With DFT-r2SCAN, we obtain for AlZr3B5 (R32) a ΔEf of -0.77 eV atom⁻¹.
Calculations on GaBa3LiP2H2S (001) (Pmm2) with DFT-r2SCAN yield a surface energy per unit area of 0.64 J/m2.
With DFT-r2SCAN, we obtain for AlMgLiF6 (P-31c) a ΔEf of -3.72 eV atom⁻¹.
With DFT-r2SCAN, we obtain for Sn3CuPt3Hf3CaSb (0001) (R3m) (remark: may be polar) a surface energy per unit area of 1.12 J/m2.
With DFT-r2SCAN, we obtain for SnPtLu (P-62m) a crystal density of 13.01 g/cm3, a formation energy with respect to competing phases of -137 meV atom⁻¹, a cohesive energy of the solid of 5.55 eV atom⁻¹ and a total DOS at the Fermi energy of 0.29 per eV per atom.
With Boltzmann equation in PET-MAD, on a structure that the potential relaxed and DFT didn't, we obtain for AlZnON (R3m) (temperature: 300, grain: 20) an isotropic average of the lattice thermal conductivity κl at 300 K from MLP-based BTE calculations of 56.11 W/(m K), a highest principal lattice thermal conductivity at 300 K from the Peierls–Boltzmann equation with a machine-learned force field of 59.84 W/(m K), a Boltzmann-transport lattice thermal conductivity κl along the poorest-conducting direction at 300 K from a machine-learned force field of 48.65 W/(m K), a lattice thermal conductivity anisotropy ratio κ_max/κ_min at 300 K (BTE, machine-learned potential) of 1.23, a κL,avg (300 K, isotopically pure, BTE, MLIP) of 61.79 W/(m K) and a mean frequency-normalised phonon linewidth at 300 K from MLIP-based Boltzmann transport of 0.52 %.
With DFT-r2SCAN, we obtain for the (101) surface of BaLa2Se2F4 (I4/mmm) a surface energy per unit area of 0.51 J/m2.
With r²SCAN+rVV10, we obtain for 2H-silver gallium oxide (P6_3/mmc) a modulus of rigidity of 48 GPa and a tensile modulus of 131 GPa.